First-principles data

Compound	Case	Functional	Remark	Energy of substitutional H relative to the lowest-energy H configuration there [eV]	Relative energy of interstitial H, referenced to the most stable H state there [eV]
diffusion of H along the boundary of a Σ7 (321)[-111] symmetric tilt bicrystal of fcc Rh	-	RPBE	the same calculation in r2SCAN missed its lab check	0.73	0.00
H diffusion along the coincidence interface of Ru(0001) with Ti-terminated TiN(111)	surface cell ratio 16:13, misorientation 13.9°, ε1 = 0.3% and ε2 = 0.3% in TiN	RPBE	the same calculation in r2SCAN missed its lab check; an idealized interface	1.49	0.00